compound, symmetry, system, method, remark, adsorption energy of CH3 by RPBE [eV]
monoclinic CuGe2As3 (101), Cc, slab: large, RPBE, -, 0.18
Heusler Co2FeSn, Fm-3m, "(110) surface, slab: large", RPBE, -, 0.73
CrB-type TaB, -, -, RPBE, −0.12 eV on another face, 0.37
orthorhombic Y4Al3Si (010), Imm2, slab: large, RPBE, -, -0.04